Simulation summary

Formula, Symmetry, Method, Result
Mg3Pd4Au, Cmmm, "r2SCAN, with independent particles", film's extinction coefficient k at 193 nm 1.33; film's refractive index n at 193 nm 1.19; thickness for an optical density of 3 at 193 nm 84 nm
LaScPd, P4/nmm, "r2SCAN, with independent particles", film's extinction coefficient k at 193 nm 2.01; film's refractive index n at 193 nm 0.91; thickness for an optical density of 3 at 193 nm 57 nm
CaAuGa, Pnma, "r2SCAN, with independent particles", film's extinction coefficient k at 193 nm 1.68; film's refractive index n at 193 nm 1.15
bismuth telluride (Bi2Te3), R-3m, "r2SCAN with the gap of HSE06, with independent particles", film's extinction coefficient k at 193 nm 1.00; film's refractive index n at 193 nm 1.30
CuInAl4S8, F-43m, "r2SCAN with the gap of HSE06, with independent particles", film's extinction coefficient k at 193 nm 1.24; film's refractive index n at 193 nm 3.16
Ca7Pb3N2, Cmmm, "r2SCAN, with independent particles", film's extinction coefficient k at 193 nm 1.48; film's refractive index n at 193 nm 0.89; thickness for an optical density of 3 at 193 nm 77 nm
Zn2Al2S5, P21, "r2SCAN+rVV10 with the gap of HSE06, with independent particles", film's extinction coefficient k at 193 nm 1.38; film's refractive index n at 193 nm 3.15
V8O, P42/mnm, "r2SCAN, with independent particles", film's extinction coefficient k at 193 nm 2.37; film's refractive index n at 193 nm 0.82
SrMg4Tl2, P42/mnm, "r2SCAN, with independent particles", film's extinction coefficient k at 193 nm 1.60; film's refractive index n at 193 nm 0.41
HfBi, Cmcm, "r2SCAN, with independent particles", film's extinction coefficient k at 193 nm 2.71; film's refractive index n at 193 nm 1.42; thickness for an optical density of 3 at 193 nm 40 nm
Fe6Co, R-3m, "r2SCAN, with independent particles", film's extinction coefficient k at 193 nm 1.62; film's refractive index n at 193 nm 0.82; thickness for an optical density of 3 at 193 nm 71 nm
La6In11NbO28, C2, "r2SCAN with the gap of HSE06, with independent particles", film's extinction coefficient k at 193 nm 0.62; film's refractive index n at 193 nm 2.28
Cu2GaAlSe4, I-4, "r2SCAN with the gap of HSE06, with independent particles", film's extinction coefficient k at 193 nm 1.55; film's refractive index n at 193 nm 2.51
CdAl4As4S, R3m, "r2SCAN with the gap of HSE06, with independent particles", film's extinction coefficient k at 193 nm 2.60; film's refractive index n at 193 nm 1.92
MnIr2, Immm, "r2SCAN, with independent particles", film's extinction coefficient k at 193 nm 2.07; film's refractive index n at 193 nm 1.09; thickness for an optical density of 3 at 193 nm 54 nm
Cr3Se8, R-3, "r2SCAN, with independent particles", film's extinction coefficient k at 193 nm 1.45; film's refractive index n at 193 nm 1.40
LaRhGa6, P4/mmm, "r2SCAN, with independent particles", film's extinction coefficient k at 193 nm 2.32; film's refractive index n at 193 nm 1.16; thickness for an optical density of 3 at 193 nm 48 nm
B2 cobalt aluminide, -, "r2SCAN, with independent particles", film's extinction coefficient k at 193 nm 2.01; film's refractive index n at 193 nm 2.47
Nd4Sb3, I-43d, "r2SCAN+rVV10, with independent particles", film's extinction coefficient k at 193 nm 2.35; film's refractive index n at 193 nm 1.51; thickness for an optical density of 3 at 193 nm 46 nm
K2AsTe3, P21/c, "r2SCAN+rVV10 with the gap of HSE06, with independent particles", film's extinction coefficient k at 193 nm 1.64; film's refractive index n at 193 nm 1.85
MgZrBi, P4/nmm, "r2SCAN, with independent particles", film's extinction coefficient k at 193 nm 2.39; film's refractive index n at 193 nm 0.93; thickness for an optical density of 3 at 193 nm 47 nm
Tm3Rh4Cd, R-3m, "r2SCAN, with independent particles", film's extinction coefficient k at 193 nm 2.10; film's refractive index n at 193 nm 1.72; thickness for an optical density of 3 at 193 nm 51 nm
MoSi2O6, C2/c, "r2SCAN+U with the gap of HSE06, with independent particles", film's extinction coefficient k at 193 nm 0.42; film's refractive index n at 193 nm 1.93
PtAg7, Fm-3m, "r2SCAN, with independent particles", film's extinction coefficient k at 193 nm 1.28; film's refractive index n at 193 nm 1.18; thickness for an optical density of 3 at 193 nm 86 nm